PBEsol+U gives CaMoO<sub>4</sub> (#141) an effective mass of electrons of 1.12 m_e.

AM05 gives a MgSnO<sub>2</sub>(010) slab (#11) (d<sub>slab</sub> = 7.0 Å) an IP of 4.33 eV.

SevenNet-l3i5 (machine-learned potential) predicts that CoPtNiAl<sub>3</sub> (#38) has a frequency of the lowest Γ-point optical mode (negative values denote imaginary frequencies) of 51.68 cm-1.

DFT (PBEsol) gives silver replacing potassium (AgK) in perovskite KMgF<sub>3</sub> (substituted fraction x = 1/7) a lattice parameter a of 3.979 Å, a mean distance between the dopant and its 12 nearest neighbours of 2.800 Å and a relative change in volume per atom of -0.867 %.